crystal	symmetry	case	method	remark	result
CrGa3	P42/mnm	neutral Ga-on-Cr antisite, 32-atom cell	WC	doubtful	net spin moment of the cell 0.001 μB; largest spin moment on one atom 0.000 μB
Zn2GeSi2O8	P-1, #2	neutral V(Si), 26-atom simulation cell	r2SCAN	-	net spin moment of the cell 4 μB
K4Na2AsBi	P-6m2, #187	Se(Bi), on 1 of 4 sublattice sites	r2SCAN0	doubtful	net spin moment of the cell 1 μB
inverse spinel nickel ferrite	Imma, #74	neutral V(Fe) (4-fold site), 28-atom simulation cell	r2SCAN	-	net spin moment of the cell 39.97 μB; largest spin moment on one atom 3.915 μB
K2ThSnSe4	P2/m, #10	neutral H(i), 32-atom simulation cell	PBEsol	doubtful: the moment doesn't fit the electron count, so bands are partly filled on this k-mesh	net spin moment of the cell 0.500 μB; largest spin moment on one atom 0.116 μB
In4PAs2Sb	I-4, #82	neutral As(i), 32-atom simulation cell	r2SCAN	-	net spin moment of the cell 0.926 μB; largest spin moment on one atom 0.261 μB
Cr4NiGaS8	I-4m2, #119	Bi(S) (next to 3 Cr and 1 Ni), on 1 of 16 sublattice sites	HSE06	doubtful	net spin moment of the cell 20.95 μB; largest spin moment on one atom 3.029 μB
MnIn2GeO6	R3, #146	Sb(Mn), on 1 of 4 sublattice sites	MS-B86bl	doubtful: the moment doesn't fit the electron count, so bands are partly filled on this k-mesh	net spin moment of the cell 15.04 μB; largest spin moment on one atom 4.525 μB